InO4RbScTl (space group P2/m, monoclinic) was studied in HSE, where its theoretical energy gap equals 1.86 eV.
Within the study of adsorption in HSE06 (starting from r2SCAN's structures), the (210) surface of TaNiP (space group Pnma) is found to have an E_ads(Cl) from HSE06 of -1.60 eV, an OH adsorption energy (HSE06) of -1.24 eV and a HSE06-calculated ΔE_Cl* − ΔE_OH* of -0.36 eV.
Cs2GeO4Pt (space group P42/n, tetragonal) was studied in HSEsol, where its magnetic moment per atom equals 0.00 μ_B/atom.
Within GGA-PBEsol, Pt12Th (space group I4/mmm, tetragonal) is found to have a shear modulus of elasticity of 47 GPa and a Young's modulus of 132 GPa.
Within r²SCAN, a Dy2Ru2Sn(112) slab (space group Immm, orthorhombic) is found to have a ΔE_ads of undissociated N2 at the r²SCAN level of -0.92 eV.
Within a hydrogen-like model (on r2SCAN's band mass), Na_i in ordered Ba0.5Sr0.5TiO3 (space group R3m, rhombohedral) (remark: a hydrogen-like estimate) is found to have a donor ionization energy of 0.00 eV and an ionisation energy of the defect's deepest level with respect to the closer band edge of 0.00 eV.
Ga5SbAs4 (space group Cmc21) was studied in r²SCAN, where its E_f equals -0.38 eV/atom.
SrGa4O7 (space group C2/c) was studied in r²SCAN, where its shear modulus of elasticity equals 37 GPa and its Young's modulus equals 100 GPa.